* clean Ge(100)-p(2×2) with buckled dimers vs. amorphous SiO2 with 4.1 OH/nm², initial uptake of methylsilane with no inhibitor, 10 Pa precursor partial pressure: transition-state theory on HSE06-D3(BJ)//r2SCAN+rVV10 (no better than guessing on published processes) (remark: r2SCAN+rVV10 missed its lab check on sticking probabilities; first steps on ideal surfaces, not a film's selectivity; one patch of a glass that a learned potential made; the slab has a lower form; this approach missed its lab check on selectivity) log10 of the uptake rate on bare Ge over that on SiO2 (400 °C) 7.4